DFT results

rock salt InN, ε_[001] = +0.8%, uniaxial by DFT (PBEsol) → total energy per atom referenced to zero strain 0.556 meV atom⁻¹, tension-positive uniaxial stress 1.658 GPa